{"formula": "baddeleyite-type hafnium(IV) oxide", "case": "fluorine in an interstitial position adjacent to barium at the hafnium position (F_i–Ba_Hf), in its lowest form at each charge", "xc": "DFT-r2SCAN", "remark": "not checked against measurements", "lowest of the three principal elastic dipole components, charge -1, Fermi level pinned to the VBM (positive = lattice dilation) [eV]": 15.0, "P2 (principal elastic dipole components ordered P1 ≤ P2 ≤ P3, positive = expansive), q = -1, EF = E_VBM [eV]": 28.5, "maximum principal elastic dipole, charge -1, EF − E_VBM = 0 (positive for expansion) [eV]": 40.5}
{"formula": "4H-SiC", "sg": "P63mc", "case": "vanadium (V, which isn't a vacancy) on Si's site next to interstitial H, in its lowest form at each charge", "xc": "DFT-r2SCAN", "remark": "not checked against measurements", "lowest of the three principal elastic dipole components, charge +2, Fermi level pinned to the VBM (positive = lattice dilation) [eV]": 2.6, "P2 (principal elastic dipole components ordered P1 ≤ P2 ≤ P3, positive = expansive), q = +2, EF = E_VBM [eV]": 13.7, "maximum principal elastic dipole, charge +2, EF − E_VBM = 0 (positive for expansion) [eV]": 13.7}
{"formula": "wurtzite gallium mononitride", "case": "manganese at the gallium position adjacent to boron at the gallium position (MnGa–BGa), in its lowest form at each charge", "xc": "DFT-r2SCAN", "remark": "not checked against measurements", "lowest of the three principal elastic dipole components, charge -1, Fermi level pinned to the VBM (positive = lattice dilation) [eV]": -14.0, "P2 (principal elastic dipole components ordered P1 ≤ P2 ≤ P3, positive = expansive), q = -1, EF = E_VBM [eV]": -10.5, "maximum principal elastic dipole, charge -1, EF − E_VBM = 0 (positive for expansion) [eV]": -10.2}
{"formula": "wurtzite AlN", "sg": "P63mc", "case": "B on Al's site next to Be on Al's site, in its lowest form at each charge", "xc": "DFT-r2SCAN", "remark": "not checked against measurements", "P_min (q = 0), lowest principal value of the elastic dipole tensor Pij (P > 0 for expansion) [eV]": -17.3, "middle principal value of the elastic dipole tensor Pij at q = 0 (positive = expands the crystal) [eV]": -16.0, "highest principal component of the elastic dipole tensor, P_max (charge state 0, positive for expansion of the host) [eV]": -10.8}
{"formula": "elemental silicon-I", "case": "substitutional tin adjacent to substitutional gold (SnSi–AuSi), in its lowest form at each charge", "xc": "DFT-HSE06", "remark": "the spin is unsure", "lowest of the three principal elastic dipole components, charge +1, Fermi level pinned to the VBM (positive = lattice dilation) [eV]": 2.4, "P2 (principal elastic dipole components ordered P1 ≤ P2 ≤ P3, positive = expansive), q = +1, EF = E_VBM [eV]": 3.7, "maximum principal elastic dipole, charge +1, EF − E_VBM = 0 (positive for expansion) [eV]": 19.0}
{"formula": "diamond-cubic germanium", "case": "substitutional silicon adjacent to substitutional nitrogen (SiGe–NGe), in its lowest form at each charge", "xc": "DD-r2SCAN", "P_min (q = 0), lowest principal value of the elastic dipole tensor Pij (P > 0 for expansion) [eV]": -15.6, "middle principal value of the elastic dipole tensor Pij at q = 0 (positive = expands the crystal) [eV]": -14.9, "highest principal component of the elastic dipole tensor, P_max (charge state 0, positive for expansion of the host) [eV]": 0.2}
{"formula": "m-zirconium(IV) oxide", "case": "nitrogen at the oxygen position adjacent to nitrogen at the oxygen position (NO–NO), in its lowest form at each charge", "xc": "DD-r2SCAN", "remark": "the spin is unsure; the supercell may bias an open shell's anisotropy; not checked against measurements", "lowest of the three principal elastic dipole components, charge +2, Fermi level pinned to the VBM (positive = lattice dilation) [eV]": 1.9, "P2 (principal elastic dipole components ordered P1 ≤ P2 ≤ P3, positive = expansive), q = +2, EF = E_VBM [eV]": 5.1, "maximum principal elastic dipole, charge +2, EF − E_VBM = 0 (positive for expansion) [eV]": 11.3}
{"formula": "wurtzite zinc monoxide", "sg": "P6_3mc, hexagonal", "case": "silver at the zinc position (AgZn), in its lowest form at each charge", "xc": "DFT-r2SCAN", "remark": "not checked against measurements", "lowest of the three principal elastic dipole components, charge -1, Fermi level pinned to the VBM (positive = lattice dilation) [eV]": 5.8, "P2 (principal elastic dipole components ordered P1 ≤ P2 ≤ P3, positive = expansive), q = -1, EF = E_VBM [eV]": 5.8, "maximum principal elastic dipole, charge -1, EF − E_VBM = 0 (positive for expansion) [eV]": 6.7}
{"formula": "cubic zinc monoselenide", "case": "phosphorus at the selenium position (PSe), in its lowest form at each charge", "xc": "HSEsol", "remark": "not checked against measurements", "lowest of the three principal elastic dipole components, charge +1, Fermi level pinned to the VBM (positive = lattice dilation) [eV]": 1.8, "P2 (principal elastic dipole components ordered P1 ≤ P2 ≤ P3, positive = expansive), q = +1, EF = E_VBM [eV]": 7.5, "maximum principal elastic dipole, charge +1, EF − E_VBM = 0 (positive for expansion) [eV]": 10.4}
{"formula": "c-boron nitride", "case": "magnesium at the boron position adjacent to carbon at the boron position (MgB–CB), in its lowest form at each charge", "xc": "DFT-r2SCAN", "remark": "not checked against measurements", "lowest of the three principal elastic dipole components, charge -2, Fermi level pinned to the VBM (positive = lattice dilation) [eV]": 23.0, "P2 (principal elastic dipole components ordered P1 ≤ P2 ≤ P3, positive = expansive), q = -2, EF = E_VBM [eV]": 31.5, "maximum principal elastic dipole, charge -2, EF − E_VBM = 0 (positive for expansion) [eV]": 49.2}
{"formula": "bixbyite diindium trioxide", "case": "indium-site vacancy adjacent to tin at the indium position (VIn–SnIn), in its lowest form at each charge", "xc": "DFT-r2SCAN", "remark": "not checked against measurements", "lowest of the three principal elastic dipole components, charge -2, Fermi level pinned to the VBM (positive = lattice dilation) [eV]": 0.0, "P2 (principal elastic dipole components ordered P1 ≤ P2 ≤ P3, positive = expansive), q = -2, EF = E_VBM [eV]": 1.9, "maximum principal elastic dipole, charge -2, EF − E_VBM = 0 (positive for expansion) [eV]": 7.5}
{"formula": "HfZrO4", "sg": "Pc", "case": "N on O's site next to Ta on Hf's site, an ordered alloy, in its lowest form at each charge", "xc": "DFT-HSE06", "remark": "not checked against measurements", "lowest of the three principal elastic dipole components, charge -2, Fermi level pinned to the VBM (positive = lattice dilation) [eV]": 0.4, "P2 (principal elastic dipole components ordered P1 ≤ P2 ≤ P3, positive = expansive), q = -2, EF = E_VBM [eV]": 7.6, "maximum principal elastic dipole, charge -2, EF − E_VBM = 0 (positive for expansion) [eV]": 13.2}